First-principles data

When Y_Hf in the TiN(001)/a-HfO2/TiN(001) stack (mixed N/O site (1 N, 5 O), 2.4 Å from the electrode's outermost plane at interface 1, 8.6×10¹³ cm⁻²) is calculated with LAK (remark: one site in one model; not checked against measurements), the formation energy at the electrode Fermi level, referenced to hcp Y and hcp Hf is -0.73 eV.